Calculated properties

formula & case & theory & remark & core-level Hf 4f7/2 binding-energy shift (relative to Hf bonded to 4 Br in gaseous HfBr4) [eV] & initial-state part of the Hf 4f7/2 shift (relative to Hf bonded to 4 Br in gaseous HfBr4) [eV] & final-state (screening) part of the Hf 4f7/2 shift (relative to Hf bonded to 4 Br in gaseous HfBr4) [eV] \\
\hline
hydroxyl-covered monoclinic HfO$_2$(-111) with OH densities of 2.3 nm⁻² (terminal) and 2.3 nm⁻² (bridging) & Hf atom (in Br3Hf; bonded to 3 Br, and to 3 O of the surface) of the adsorbed product of the step O-H* + HfBr4 → O-HfBr3* + HBr, areal coverage of 0.76 per square nanometer & r²SCAN ΔSCF on r²SCAN+rVV10 geometries & not checked against measurements; the product may have lower forms; less sure for a transition metal in a compound & -2.04 & -1.11 & -0.93 \\